Simulation summary

surface reaction MoO2Br2_ads → MoOBr2_ads + O_ads on Mo(110) with 10.7 × 10¹⁴ cm⁻² of preadsorbed Si, A = 1.12 nm² | harmonic transition-state theory on optB88-vdW//rev-vdW-DF2 (remark: the same calculation in rev-vdW-DF2 missed its lab check on clean surfaces' barriers; an adsorbed state may be short-lived; the barrier may be far too high, as the path may not begin at the reactant's lowest pose; only an estimate, as no saddle converged; may be too fast, as any rise to the separated fragments isn't counted) | log₁₀ of the forward rate constant k_f (s⁻¹) at 200 °C 3.6 | log₁₀ of the forward rate constant k_f (s⁻¹) at 300 °C 5.1 | log₁₀ of the forward rate constant k_f (s⁻¹) at 400 °C 6.2
SiF2CH3* → CH3* + SiF2* on Ru(0001) | harmonic transition-state theory on rev-vdW-DF2 (remark: this method missed its lab check on barriers) | log₁₀ of the forward rate constant k_f (s⁻¹) at 200 °C 9.5 | log₁₀ of the forward rate constant k_f (s⁻¹) at 300 °C 10.0 | log₁₀ of the forward rate constant k_f (s⁻¹) at 400 °C 10.3 | common logarithm of the rate constant of the back reaction in s⁻¹ per site, at 300 °C and unit coverages 6.5